SnZrSr₂O₆ in I4/m by MACE-MPA-0 (machine-learned potential) => lowest optical phonon frequency at Γ (imaginary shown as negative) -80.51 cm-1
Si₃GeSn₂ in I4̄m2, P = 1 GPa by DFT (PBE) => lowest optical phonon frequency at Γ (imaginary shown as negative) 63.52 cm-1